wurtzite AlN with Sc on 8.33% of the cation sites, (0001) film at -3% biaxial strain, one quasi-random Al44Sc4N48 cell, uniform polarization reversal through the layered hexagonal structure by LDA (remark: the same calculation in r2SCAN+rVV10 missed its lab check; real films switch at far lower fields) => intrinsic coercive field from the path's steepest slope (forward) 47.6 MV/cm, intrinsic coercive field from the path's steepest slope (backward) 47.6 MV/cm
polar orthorhombic (Pca21) HfO₂ with Al on 6.25% of the cation sites and compensating vacancies on 1.56% of the O sites, (111) film, +1% biaxial strain, Hf₃₀Al₂O₆₃ SQS cell, homogeneous polarization switching with polar and spacer layers interchanged by PBEsol (remark: the same calculation in r2SCAN+rVV10 missed its lab check; real films switch at far lower fields) => intrinsic coercive field from the path's steepest slope (forward) 13.0 MV/cm, intrinsic coercive field from the path's steepest slope (backward) 8.3 MV/cm